Computed values

the reaction Ru(EtCp)(dmpd)* + O* → Ru(CH3C(CH)CHC(CH2)CH3)(EtCp)* + OH* on Ru(0001) precovered with 5.0 O per nm² (1.59 nm² cell, dmpd: 2,4-dimethylpentadienyl) was studied in harmonic transition-state theory on RPBE//rev-vdW-DF2 (remark: may be too fast, as any rise to the separated fragments isn't counted), where its log₁₀(k1/s⁻¹), forward step, per site with θ = 1 for each adsorbed reactant, T = 200 °C equals -1.5, its log₁₀(k1/s⁻¹), forward step, per site with θ = 1 for each adsorbed reactant, T = 300 °C equals 1.0 and its log₁₀(k1/s⁻¹), forward step, per site with θ = 1 for each adsorbed reactant, T = 400 °C equals 2.8.
Within harmonic transition-state theory on r²SCAN+rVV10//rev-vdW-DF2, the reaction Ni(iPr-amd)2* → Ni(CH3CH(CH3)NC(CH2)NCH(CH3)CH3)(iPr-amd)* + H* on Ni/Si-terminated NiSi(111) precovered with 2.6 Si per nm² (1.54 nm² cell, iPr-amd: N,N'-diisopropylacetamidinate) (remark: the same calculation in rev-vdW-DF2 missed its lab check on clean surfaces' barriers; the surface itself rearranges; the layer rearranges into a higher form than its reference, and a lower one may exist; may be too fast, as any rise to the separated fragments isn't counted) is found to have a base-10 logarithm of the forward reaction rate constant in s⁻¹ at 200 °C of -12.6, a base-10 logarithm of the forward reaction rate constant in s⁻¹ at 300 °C of -8.2 and a base-10 logarithm of the forward reaction rate constant in s⁻¹ at 400 °C of -5.1.
the reaction Rh(acac)(cod)* + O* → Rh(cyclo[CH2CH2CHCHCH2CHCHCH])(acac)* + OH* on Rh(211) (acac: acetylacetonate, cod: 1,5-cyclooctadiene) was studied in harmonic transition-state theory on optB88-vdW//rev-vdW-DF2 (remark: the same calculation in rev-vdW-DF2 missed its lab check on barriers; further bonds break past the saddle), where its log₁₀(k1/s⁻¹), forward step, per site with θ = 1 for each adsorbed reactant, T = 200 °C equals 0.3, its log₁₀(k1/s⁻¹), forward step, per site with θ = 1 for each adsorbed reactant, T = 300 °C equals 2.5, its log₁₀(k1/s⁻¹), forward step, per site with θ = 1 for each adsorbed reactant, T = 400 °C equals 4.1 and its log10 of the reverse rate coefficient in s⁻¹ per surface site at 300 °C, for unit coverages of the reacting species equals -11.2.
Within harmonic transition-state theory on RPBE//rev-vdW-DF2, the reaction Mo(acac)* + O* → Mo* + CH3C(O)2CHC(CH3)O* on Mo(321) (acac: acetylacetonate) (remark: the barrier may be too low, as DFT didn't follow the whole path) is found to have a log₁₀(k1/s⁻¹), forward step, per site with θ = 1 for each adsorbed reactant, T = 200 °C of -15.3, a log₁₀(k1/s⁻¹), forward step, per site with θ = 1 for each adsorbed reactant, T = 300 °C of -10.4, a log₁₀(k1/s⁻¹), forward step, per site with θ = 1 for each adsorbed reactant, T = 400 °C of -6.9 and a log10 of the reverse rate coefficient in s⁻¹ per surface site at 300 °C, for unit coverages of the reacting species of -2.1.
Within harmonic transition-state theory on rev-vdW-DF2, the reaction TiCpCl3* → TiCpCl2* + Cl* on Si-terminated C49-TiSi2(021) (axes a < c < b) (remark: this method missed its lab check on barriers; DFT didn't follow the whole path) is found to have a base-10 logarithm of the forward reaction rate constant in s⁻¹ at 200 °C of 10.8, a base-10 logarithm of the forward reaction rate constant in s⁻¹ at 300 °C of 11.1, a base-10 logarithm of the forward reaction rate constant in s⁻¹ at 400 °C of 11.2 and a log₁₀ of the surface reaction probability per collision from the gas phase at 300 °C of -2.2.
Within harmonic transition-state theory on optB88-vdW//rev-vdW-DF2, the ring-opening step cyclo[CCCH2CHCCCHCH2]* -> CCHCH2CCCH2CHC* on the Ir(211) surface (remark: the same calculation in rev-vdW-DF2 missed its lab check on barriers) is found to have a base-10 logarithm of the forward reaction rate constant in s⁻¹ at 200 °C of 3.6, a base-10 logarithm of the forward reaction rate constant in s⁻¹ at 300 °C of 5.3, a base-10 logarithm of the forward reaction rate constant in s⁻¹ at 400 °C of 6.6 and a log10 of the reverse rate constant in s⁻¹ at 300 °C of 3.5.
Within harmonic transition-state theory on optB88-vdW//rev-vdW-DF2, the reaction CHC* → C2* + H* on Si-terminated tetragonal MoSi2(112) (remark: the same calculation in rev-vdW-DF2 missed its lab check on barriers) is found to have a base-10 logarithm of the forward reaction rate constant in s⁻¹ at 200 °C of -6.7, a base-10 logarithm of the forward reaction rate constant in s⁻¹ at 300 °C of -3.2, a base-10 logarithm of the forward reaction rate constant in s⁻¹ at 400 °C of -0.7 and a log10 of the reverse rate coefficient in s⁻¹ per surface site at 300 °C, for unit coverages of the reacting species of 4.4.
Within harmonic transition-state theory on r²SCAN+rVV10//rev-vdW-DF2, the elementary step Ti(CH3)Cl3* → TiCl3* + CH3* on Al-terminated γ-phase TiAl(110) (remark: the same calculation in rev-vdW-DF2 missed its lab check on barriers; the slab's lower magnetic state isn't used) is found to have a base-10 logarithm of the forward reaction rate constant in s⁻¹ at 200 °C of 6.0, a base-10 logarithm of the forward reaction rate constant in s⁻¹ at 300 °C of 7.4, a base-10 logarithm of the forward reaction rate constant in s⁻¹ at 400 °C of 8.4 and a log₁₀ of the surface reaction probability per collision from the gas phase at 300 °C of 0.0.
Within harmonic transition-state theory on optB88-vdW//rev-vdW-DF2, the reaction Ni(tmeda)(C2H5)Cl* → Ni(tmeda)(C2H4)Cl* + H* on Al/Ni-terminated NiAl(110) (tmeda: tetramethylethylenediamine) (remark: the same calculation in rev-vdW-DF2 missed its lab check on barriers) is found to have a base-10 logarithm of the forward reaction rate constant in s⁻¹ at 200 °C of -2.6, a base-10 logarithm of the forward reaction rate constant in s⁻¹ at 300 °C of 0.0 and a base-10 logarithm of the forward reaction rate constant in s⁻¹ at 400 °C of 1.8.
Within harmonic transition-state theory on rev-vdW-DF2, the reaction Al(CH3CH(CH2)CH3)3* → Al(CH3CH(CH2)CH3)2* + CH3CH(CH2)CH3* on Al-terminated Al3Ta(110) (remark: this method missed its lab check on barriers) is found to have a base-10 logarithm of the forward reaction rate constant in s⁻¹ at 200 °C of 12.2, a base-10 logarithm of the forward reaction rate constant in s⁻¹ at 300 °C of 12.3, a base-10 logarithm of the forward reaction rate constant in s⁻¹ at 400 °C of 12.3, a log10 of the reverse rate coefficient in s⁻¹ per surface site at 300 °C, for unit coverages of the reacting species of 8.3 and a log₁₀ of the surface reaction probability per collision from the gas phase at 300 °C of 0.0.
Within harmonic transition-state theory on r²SCAN+rVV10//rev-vdW-DF2, Rh(CH3)(CO)2* + H* -> Rh(CO)2* + CH4* on Al/Rh-terminated RhAl (110) (remark: the same calculation in rev-vdW-DF2 missed its lab check on barriers) is found to have a log₁₀(k1/s⁻¹), forward step, per site with θ = 1 for each adsorbed reactant, T = 200 °C of 4.0, a log₁₀(k1/s⁻¹), forward step, per site with θ = 1 for each adsorbed reactant, T = 300 °C of 5.6, a log₁₀(k1/s⁻¹), forward step, per site with θ = 1 for each adsorbed reactant, T = 400 °C of 6.8 and a log10 of the reverse rate coefficient in s⁻¹ per surface site at 300 °C, for unit coverages of the reacting species of -0.6.
surface decomposition of SiH2I* to SiHI* + H* on the Si termination of CoSi2(111) was studied in harmonic transition-state theory on rev-vdW-DF2 (remark: this method missed its lab check on barriers), where its base-10 logarithm of the forward reaction rate constant in s⁻¹ at 200 °C equals 10.7, its base-10 logarithm of the forward reaction rate constant in s⁻¹ at 300 °C equals 11.0, its base-10 logarithm of the forward reaction rate constant in s⁻¹ at 400 °C equals 11.3 and its log10 of the reverse rate coefficient in s⁻¹ per surface site at 300 °C, for unit coverages of the reacting species equals 8.3.
Within harmonic transition-state theory on rev-vdW-DF2, MoOCl4* + H* → MoOCl3* + HCl* on the Mo/N-terminated β-Mo2N(001) surface (remark: this method missed its lab check on barriers; probably too high; only an estimate, as no saddle converged) is found to have a log₁₀(k1/s⁻¹), forward step, per site with θ = 1 for each adsorbed reactant, T = 200 °C of 1.1, a log₁₀(k1/s⁻¹), forward step, per site with θ = 1 for each adsorbed reactant, T = 300 °C of 3.5, a log₁₀(k1/s⁻¹), forward step, per site with θ = 1 for each adsorbed reactant, T = 400 °C of 5.2 and a log10 of the reverse rate coefficient in s⁻¹ per surface site at 300 °C, for unit coverages of the reacting species of 11.6.